{"compound": "Fe3GaSi2", "space_group": "P4/mmm", "method": "HISS", "D(E) averaged from about 0.4 eV below to about 0.4 eV above E_F [states/eV per atom]": 0.154}
{"compound": "AuIrSe2", "space_group": "R-3m", "method": "PET-OMAD-S (machine-learned potential)", "cell volume per atom [Å³ per atom]": 21.7}
{"compound": "Ti2GaN", "space_group": "R-3m", "system": "at 20 GPa", "method": "TM", "D(E) averaged from about 0.2 eV below to about 0.2 eV above E_F [states/eV per atom]": 0.339, "⟨v_F⟩ [10⁵ m/s]": 4.012}
{"compound": "AgCuAl2O4", "space_group": "P-6m2", "system": "biaxial ε_∥ = -1%, (0001) plane", "method": "PET-OMAD-S (machine-learned potential)", "energy relative to the unstrained structure [meV per atom]": 2.357, "average in-plane stress (tensile positive) [GPa]": -3.698}